First-principles data

compound  space group  case  method  remark  calculated band gap E_g [eV]  expt.
InGaPAs  R3m, #160  -4.5% biaxial strain in the (0001) plane  TPSS  doubtful: the gap is so narrow that the bands may be crossed or inverted  0.09  -
KBaSF  P4/nmm, #129  -  DFT-HSE06  -  3.77  -
HfV3S3Se5  P3m1  on the lattice of HfSn3S3Se5  HSE06+D3(BJ)  -  0.00  -
Bi4SSeTe4  Cm, #8  -  r2SCAN+D3(BJ)  -  0.96  -
MgIn3  I4/mmm, #139  on the lattice of TiIn3  HISS  -  0.00  -
In2S2Se  Imm2, #44  -  r2SCANh  -  1.22  -
Li2SnS3  Imm2, #44  -  DFT (LDA)  -  1.48  Li2SnS3 (monoclinic, C2/c): band gap = 2.38 eV
Cu2Au2Ag  C2/c  -0.75% biaxial strain in the (001) plane  HSE03  -  0.00  -
CaMgGe  P4/nmm, #129  -  WC  doubtful: the gap is so narrow that the bands may be crossed or inverted  0.05  -
HfZr2C3  P3m1, #156  -  DD-RSH-CAM  -  0.84  -
Hg2WO4  C2/c, #15  -  N12-SX  -  2.93  -
Zr3WSSe7  Pm, #6  -  DFT-r2SCAN  -  0.00  -
chalcopyrite CuGaSe2  I-42d  at 0.5 GPa  r2SCAN0  -  2.26  CuGaSe2 (chalcopyrite, I-42d) at ambient pressure: band gap = 1.67 eV (direct)
NbW3S2Se6  P3m1, #156  -  rVV10  -  0.00  -
CaCoS2O8  C2/m  -  B3LYP  -  4.71  -
CrGa  P213  -  DFT-HSE06  not the ground state; doubtful  0.00  -